{"compound": "Kr", "space_group": "Fm-3m, no. 225", "system": "+2% (111) biaxial strain", "method": "r2SCAN+D3(BJ)", "remark": "doubtful", "hole eff. mass (directional harmonic avg.) [m₀]": 2.145}
{"compound": "Cd6SSeTe4", "space_group": "P3m1, no. 156", "method": "SCAN", "hole eff. mass (directional harmonic avg.) [m₀]": 0.222}
{"compound": "N", "space_group": "P6_3/mmc, no. 194", "method": "r2SCAN+D3(BJ)", "remark": "doubtful", "hole eff. mass (directional harmonic avg.) [m₀]": 3.133}
{"compound": "Cu2TiS3", "space_group": "Cc", "method": "GGA-PBEsol", "hole eff. mass (directional harmonic avg.) [m₀]": 0.723}
{"compound": "Li3Cu3P2S8", "space_group": "P1, no. 1", "method": "GGA-PBEsol", "remark": "doubtful", "hole eff. mass (directional harmonic avg.) [m₀]": 0.756}
{"compound": "C3H9ClSn", "space_group": "P2_1/m, no. 11", "system": "under 2 GPa pressure", "method": "TM", "remark": "doubtful", "hole eff. mass (directional harmonic avg.) [m₀]": 2.441}
{"compound": "Cd2Be3Te5", "space_group": "I-4m2, no. 119", "method": "SCAN+rVV10", "hole eff. mass (directional harmonic avg.) [m₀]": 0.277}
{"compound": "Na2CN2", "space_group": "C2/m, no. 12", "system": "-1% (001) biaxial strain", "method": "HSE", "remark": "doubtful", "hole eff. mass (directional harmonic avg.) [m₀]": 1.956}